Simulation summary

r2SCAN meta-GGA predicts that ZrTa5 (Cmmm) has a ρλ figure of merit along the worst transport axis of 7.32 ×10⁻¹⁶ Ω m².
r²SCAN + SOC predicts that NbON (P1, #1) has a spin splitting of the valence band of 2 meV and a spin splitting ΔCB of 0.00 meV.